{"formula": "BiMoF6", "sg": "R-3, no. 148", "xc": "HSE06", "remark": "doubtful: it includes the strain energy of another functional's geometry", "E_form [eV per atom]": -2.5}
{"formula": "GaPd6Ca2", "sg": "C2/m, no. 12", "xc": "r2SCAN", "E_form [eV per atom]": -0.7}
{"formula": "Sc4Ge3", "sg": "I-43d, no. 220", "xc": "PET-OMAD-S (machine-learned potential)", "E_form [eV per atom]": -0.9}
{"formula": "UCu2P2", "sg": "P-3m1", "xc": "LDA", "remark": "doubtful: it includes the strain energy of another functional's geometry", "E_form [eV per atom]": -0.5}
{"formula": "NiTi2", "sg": "Fd-3m, no. 227", "xc": "PET-OMat-S (machine-learned potential)", "E_form [eV per atom]": -0.3, "experiment": "formation enthalpy -83.68 kJ/mol (298 K)"}
{"formula": "Co4AsP3S4", "sg": "Cm, no. 8", "xc": "PET-OMat-S (machine-learned potential)", "E_form [eV per atom]": -0.5}
{"formula": "beta-ruthenium tetraphosphide", "sg": "P-1, no. 2", "xc": "r2SCAN+rVV10", "remark": "doubtful: it includes the strain energy of another functional's geometry", "E_form [eV per atom]": -0.5}
{"formula": "NbYAsO", "sg": "P4/nmm, no. 129", "xc": "SevenNet-0 (machine-learned potential)", "E_form [eV per atom]": -1.7}